crystal & space group & system & method & result & experiment \\
\hline
Mg₂Ti₄C₃O₃ & Pmma, no. 51 & - & r2SCAN & density 4.54 g/cm³; energy above competing phases 67 meV/atom; cohesive energy 6.39 eV/atom; states at Fermi level 0.16 per eV per atom & - \\
hafnium(IV) selenide (HfSe₂) & R3m, no. 160 & treated as non-magnetic & r2SCAN+rVV10 & density 7.41 g/cm³; cohesive energy 5.38 eV/atom & HfSe2 (P-3m1): density 7.46 g/cm³ \\
CdBi2Se & P63/mmc & - & r2SCAN+rVV10 & density 7.31 g/cm³; energy above competing phases 147 meV/atom; cohesive energy 2.50 eV/atom; states at Fermi level 0.01 per eV per atom & - \\
CaICl3 & P2/m & - & r2SCAN+rVV10 & density 2.87 g/cm³; energy above competing phases 97 meV/atom; cohesive energy 3.21 eV/atom & - \\
CsInSiS4 & P4/nbm & - & r2SCAN+rVV10 & density 2.93 g/cm³; energy above competing phases 32 meV/atom; cohesive energy 3.96 eV/atom & - \\
Rb₂K₅ZnSn & P-6m2, no. 187 & - & r2SCAN & density 1.59 g/cm³; energy above competing phases 47 meV/atom; cohesive energy 1.23 eV/atom; states at Fermi level 0.60 per eV per atom & - \\
CuScS₂ & P3m1, no. 156 & - & r2SCAN+rVV10 & density 4.00 g/cm³; energy above competing phases -30 meV/atom; cohesive energy 5.13 eV/atom & - \\
CsInTiCl6 & F-43m & - & rev-vdW-DF2 & density 2.73 g/cm³; energy above competing phases 102 meV/atom & - \\